{"formula": "NH2 adsorbed on Al-terminated NiAl(100)", "xc": "rev-vdW-DF2", "shortest interfacial N–Al bond, adsorbate N to surface Al [Å]": 2.00, "d(N–H) in the adsorbate [Å]": 1.03}
{"formula": "CH3NHCH2CH2N(CH3)CH3 on the Al-terminated (10-11) surface of Ni2Al3", "xc": "rev-vdW-DF2", "shortest interfacial N–Al bond, adsorbate N to surface Al [Å]": 2.13, "longest C-N bond length in the adsorbate [Å]": 1.50, "carbon–carbon bond length in the adsorbate [Å]": 1.53}